Crystal, Case, Theory, Remark, "IAO charge of the N atom, charge state +4 [e]"
oxygen-vacancy–nitrogen complex near the interface of an amorphous HfO₂ film on amorphous InGa₃Zn₂O₈, "z = 1.0 Å into amorphous HfO₂, with z = 0 at interface 1", DFT-HSE06, one site in one model; the defect moves or rebonds away from this site, 0.12